DFT results

According to LDA (VWN), trigonal Nb₂SnSe₆ (P3̄m1) has a density of states within about 0.2 eV of the Fermi level of 0.515 states/eV per atom.